GGA-PBE predicts that the Al-Ag-Cu compound AlAgCu2 (P2/m, monoclinic) has an a-axis lattice constant of 4.579 Å, a lattice parameter b of 2.829 Å, a cell parameter along the c axis of 4.619 Å and a β (conventional cell) of 107.5 degrees.
GGA-PBE predicts that a neutral As vacancy (site 3 of 5) in In3Al3PAs5 (Pmm2) (24-atom cell, from the pure elements) has a ΔEf of 2.12 eV.